{"compound": "Ho2Se3", "space_group": "Fddd", "method": "r2SCAN+rVV10", "remark": "4f moments left out", "magnetization M [μB per atom]": 0.0}
{"compound": "Mn3Ga2O8", "space_group": "C2/m", "method": "HSEsol", "magnetization M [μB per atom]": 0.0}
{"compound": "La2CuInW4O16", "space_group": "P1", "method": "HSE", "magnetization M [μB per atom]": 0.0}
{"compound": "Ta11In4", "space_group": "P2/m", "method": "r²SCAN", "magnetization M [μB per atom]": 0.0}
{"compound": "BaMg2Si2O7", "space_group": "Cmcm", "method": "r2SCAN+rVV10", "magnetization M [μB per atom]": 0.0}
{"compound": "K3(SH)S", "space_group": "P21/c", "method": "r2SCAN+rVV10", "magnetization M [μB per atom]": 0.0}
{"compound": "IrTe2", "space_group": "P-3m1", "method": "r2SCAN+D4", "magnetization M [μB per atom]": 0.0}
{"compound": "Zn8Ga15WO32", "space_group": "R-3m", "method": "GGA-PBEsol", "remark": "the magnetic order is undecided", "magnetization M [μB per atom]": 0.0}
{"compound": "VPd", "space_group": "P4/mmm", "method": "GGA-PBEsol", "magnetization M [μB per atom]": 0.0}
{"compound": "Cu2Mg11O13", "space_group": "Immm", "method": "r²SCAN", "remark": "the magnetic order is undecided", "magnetization M [μB per atom]": 0.1}
{"compound": "Y2Sc2Tl2O", "space_group": "I4/mmm", "method": "r2SCAN+rVV10", "magnetization M [μB per atom]": 0.0}
{"compound": "InGe2Te3", "space_group": "Immm", "method": "r2SCAN+rVV10", "magnetization M [μB per atom]": 0.0}
{"compound": "Ga2SbTe3", "space_group": "Immm", "method": "r2SCAN+rVV10", "magnetization M [μB per atom]": 0.0}
{"compound": "Bi2In4Se9", "space_group": "P21/m", "method": "HSE06+D3", "magnetization M [μB per atom]": 0.0}
{"compound": "Cd8Si8CSb15", "space_group": "C2", "method": "HSEsol", "magnetization M [μB per atom]": 0.0}
{"compound": "CaLaGa3OS6", "space_group": "P21", "method": "r²SCAN", "magnetization M [μB per atom]": 0.0}